According to DFT (PBEsol), the (0 1 0) surface of orthorhombic ordered PtGe0.5Si0.5 in Pmc2_1, orthorhombic (12.1 Å film) has a mean NN distance of 2.407 Å, a distance between the top and bottom atomic planes of the slab of 10.57 Å and a minimum distance between any two atoms of 2.331 Å.